Calculated properties

When In1 Po1 Si1 in No. 166 is calculated with r2SCAN+rVV10, the electron density-of-states effective mass is 0.17 m_0, the electron effective density of states (Nc) at 300 K is 1.7e+18 cm⁻³, the ΔE to next CB is 0.84 eV, the effective mass of a hole (m*h) is 0.33 m_0, the density-of-states mass md* for holes is 0.77 m_0 and the valence-band effective DOS at 300 K is 1.7e+19 cm⁻³.